We ran B3LYP-D4/C-PCM with no outer waters on Co(H$_{2}$PO$_{4}$)(H$_{2}$O)$_{5}$⁺ (aq) (octahedral, quartet, ligand bound by 1 phosphoryl O, protonated at phosphoryl O ×2; ligand, in any protonation state: phosphate) and found that its length of the O–H bond to the most positive H atom is 0.973 Å, its zero-point energy correction is 424.9 kJ/mol and its coordination number of Co is 6.

We ran B3LYP-D4/C-PCM with no outer waters on [Au(C$_{2}$H$_{3}$N$_{3}$)(H$_{2}$O)$_{3}$]³⁺(aq) (square planar, singlet, ligand bound by 1 ring N, protonated at ring N; ligand, in any protonation state: 1,2,4-triazole) and found that its length of the O–H bond to the most positive H atom is 0.982 Å, its zero-point energy correction is 370.7 kJ/mol and its coordination number of Au is 4.

When [WO$_{2}$Cl$_{2}$(OH)$_{2}$]²⁻(aq) (distorted octahedral, singlet) is calculated with B3LYP-D4/C-PCM with no outer waters, the length of the O–H bond to the most positive H atom is 0.971 Å, the zero-point energy correction is 89.6 kJ/mol and the coordination number of W is 6.

We ran B3LYP-D4/C-PCM with no outer waters on the aqueous C$_{2}$H$_{6}$O$_{7}$P$_{2}$²⁻ ion (singlet, protonated at alcohol O and phosphoryl O ×2; ligand, in any protonation state: 1-hydroxyethane-1,1-diphosphonate) and found that its length of the O–H bond to the most positive H atom is 0.972 Å and its zero-point energy correction is 276.3 kJ/mol.

When [Au(C$_{2}$H$_{3}$N$_{3}$)(OH)(H$_{2}$O)$_{2}$]2+ (solvent: water) (square planar, singlet, ligand bound by 1 ring N, protonated at ring N; ligand, in any protonation state: 1,2,4-triazole) is calculated with B3LYP-D4/C-PCM with no outer waters, the length of the O–H bond to the most positive H atom is 0.979 Å, the zero-point energy correction is 335.0 kJ/mol and the coordination number of Au is 4.

When [Fe(NH$_{3}$)$_{2}$(H$_{2}$O)$_{4}$]2+ (solvent: water) (octahedral, quintet) is calculated with B3LYP-D4/C-PCM with no outer waters, the length of the O–H bond to the most positive H atom is 0.971 Å, the zero-point energy correction is 451.1 kJ/mol and the coordination number of Fe is 6.

We ran B3LYP-D4/C-PCM with no outer waters on the [VO(H$_{2}$O$_{2}$)(O$_{2}$)$_{2}$]⁻ anion in water (roughly pentagonal pyramidal, singlet, ligand bound by 4 O and 1 OH, protonated at O and coordinated O; ligand, in any protonation state: peroxide) and found that its length of the O–H bond to the most positive H atom is 0.979 Å, its zero-point energy correction is 115.3 kJ/mol and its coordination number of V is 6.

When aqueous-phase [CoCl$_{2}$(H$_{2}$O)$_{4}$] (octahedral, quartet) is calculated with B3LYP-D4/C-PCM with no outer waters, the length of the O–H bond to the most positive H atom is 0.971 Å, the zero-point energy correction is 259.9 kJ/mol and the coordination number of Co is 6.

When aqueous [MnF3(H2O)3] (octahedral, quintet) is calculated with B3LYP-D4/C-PCM with no outer waters, the length of the O–H bond to the most positive H atom is 0.973 Å, the zero-point energy correction is 206.1 kJ/mol and the coordination number of Mn is 6.

We ran B3LYP-D4/C-PCM with no outer waters on the [Zr(C$_{2}$O$_{4}$)(OH)$_{3}$(H$_{2}$O)]⁻ anion in water (distorted octahedral, singlet, ligand bound by 2 carboxyl O; ligand, in any protonation state: oxalate) and found that its length of the O–H bond to the most positive H atom is 0.971 Å, its zero-point energy correction is 225.0 kJ/mol and its coordination number of Zr is 6.

When [Co(CH$_{4}$N$_{2}$S)(H$_{2}$O)$_{5}$]2+ (solvent: water) (octahedral, quartet, ligand bound by 1 S; ligand, in any protonation state: thiourea) is calculated with B3LYP-D4/C-PCM with no outer waters, the length of the O–H bond to the most positive H atom is 0.972 Å, the zero-point energy correction is 487.3 kJ/mol and the coordination number of Co is 6.

We ran B3LYP-D4/C-PCM with no outer waters on [VO(NH$_{3}$)(H$_{2}$O)$_{4}$]2+ (solvent: water) (octahedral, doublet) and found that its length of the O–H bond to the most positive H atom is 0.973 Å, its zero-point energy correction is 373.0 kJ/mol and its coordination number of V is 6.

When [Au(C$_{5}$H$_{7}$O$_{2}$)(H$_{2}$O)$_{3}$]2+ (solvent: water) (square planar, singlet, ligand bound by 1 C; ligand, in any protonation state: acetylacetonate) is calculated with B3LYP-D4/C-PCM with no outer waters (remark: a structure keeps a stray imaginary mode), the length of the O–H bond to the most positive H atom is 0.978 Å, the zero-point energy correction is 495.5 kJ/mol and the coordination number of Au is 4.

When aqueous [Cu(N2H4)(H2O)2]⁺ (T-shaped, singlet, ligand bound by 1 amine N; ligand, in any protonation state: hydrazine) is calculated with B3LYP-D4/C-PCM with no outer waters, the length of the O–H bond to the most positive H atom is 0.972 Å, the zero-point energy correction is 276.6 kJ/mol and the coordination number of Cu is 3.

When aqueous [Ru(HCO3)(OH)(H2O)4]⁺ (octahedral, doublet, ligand bound by 1 O, protonated at O; ligand, in any protonation state: carbonate) is calculated with B3LYP-D4/C-PCM with no outer waters, the length of the O–H bond to the most positive H atom is 0.973 Å, the zero-point energy correction is 380.8 kJ/mol and the coordination number of Ru is 6.

When Ru(C$_{3}$H$_{2}$O$_{4}$)(H$_{2}$O)$_{4}$⁺ (aq) (octahedral, doublet, ligand bound by 2 carboxyl O; ligand, in any protonation state: malonate) is calculated with B3LYP-D4/C-PCM with no outer waters, the length of the O–H bond to the most positive H atom is 0.974 Å, the zero-point energy correction is 414.6 kJ/mol and the coordination number of Ru is 6.